{"compound": "La2HfO5", "space_group": "#62", "method": "DFT (r2SCAN)", "bulk elastic modulus [GPa]": 147}